Simulation summary

When VAu₆In intermetallic in P4/mmm, no. 123 is calculated with r2SCAN + spin-orbit coupling, the m_orb(V) for M ∥ c is 0.063 μ_B, the m_orb(In) for M ∥ c is 0.003 μ_B, the orbital moment of V for a-axis magnetisation is 0.067 μ_B and the orbital moment of In for a-axis magnetisation is -0.001 μ_B.
When CaYNi₁₀ intermetallic in Pmmm, no. 47 is calculated with r2SCAN + spin-orbit coupling, the orbital moment of Y for a-axis magnetisation is -0.005 μ_B and the Y orbital moment for magnetization along the b axis is -0.004 μ_B.
We ran r2SCAN + spin-orbit coupling on Ni₁₅IrZn₄ intermetallic in P4/mmm, no. 123 and found that its m_orb(Ir) for M ∥ c is 0.094 μ_B and its orbital moment of Ir for a-axis magnetisation is 0.127 μ_B.
When MoNi₃Rh₃ intermetallic in P6₃/m, no. 176 is calculated with r2SCAN + spin-orbit coupling, the m_orb(Mo) for M ∥ c is 0.005 μ_B.
When YFeRh₄Ga₂ intermetallic in P4/mmm, no. 123 is calculated with r2SCAN + spin-orbit coupling, the m_orb(Y) for M ∥ c is -0.001 μ_B, the m_orb(Fe) for M ∥ c is 0.062 μ_B, the m_orb(Rh) for M ∥ c is 0.017 μ_B, the orbital moment of Y for a-axis magnetisation is -0.002 μ_B, the orbital moment of Fe for a-axis magnetisation is 0.059 μ_B and the orbital moment of Rh for a-axis magnetisation is 0.019 μ_B.
We ran r2SCAN + spin-orbit coupling on NiPdPtZn intermetallic in I4̄m2, no. 119 and found that its m_orb(Pd) for M ∥ c is -0.005 μ_B, its m_orb(Pt) for M ∥ c is 0.092 μ_B, its orbital moment of Ni for a-axis magnetisation is 0.046 μ_B and its orbital moment of Pd for a-axis magnetisation is 0.009 μ_B.
We ran r2SCAN + spin-orbit coupling on CoNi₃Rh₃ intermetallic in P6₃/m, no. 176 and found that its m_orb(Rh) for M ∥ c is 0.073 μ_B, its orbital moment of Co for a-axis magnetisation is 0.086 μ_B and its orbital moment of Rh for a-axis magnetisation is 0.070 μ_B.
When CoNiPd in C2/m is calculated with r2SCAN + spin-orbit coupling, the orbital contribution to the Pd magnetic moment with spins oriented along [1 0 0.55] is 0.029 μ_B and the orbital contribution to the Pd magnetic moment with spins oriented along [−0.01 0 1] is 0.024 μ_B.
When L21 TiFe₂Sb is calculated with r2SCAN + spin-orbit coupling, the m_orb(Fe) for M ∥ c is 0.037 μ_B and the orbital moment of Fe for a-axis magnetisation is 0.041 μ_B.
When hafnium chromium germanide (HfCrGe) in P6̄2m, no. 189 is calculated with r2SCAN + spin-orbit coupling, the m_orb(Hf) for M ∥ c is -0.038 μ_B and the orbital moment of Hf for a-axis magnetisation is -0.037 μ_B.
When FeRuRh6 in P4/mmm is calculated with r2SCAN + spin-orbit coupling, the orbital moment of Fe for a-axis magnetisation is 0.063 μ_B, the orbital moment of Ru for a-axis magnetisation is 0.015 μ_B, the m_orb(Fe) for M ∥ c is 0.056 μ_B and the m_orb(Ru) for M ∥ c is 0.004 μ_B.
We ran r2SCAN + spin-orbit coupling on VMoCoPt intermetallic in Pmmm, no. 47 and found that its m_orb(Co) for M ∥ c is 0.025 μ_B.